Compound	Symmetry	Theory	Remark	Result
TaPt4	I4/m	HISS	-	theoretical energy gap 0.00 eV
Ba2Ag6As5	I4/mmm	BEEF-vdW	doubtful: it includes the strain energy of another functional's geometry	formation energy -0.32 eV/atom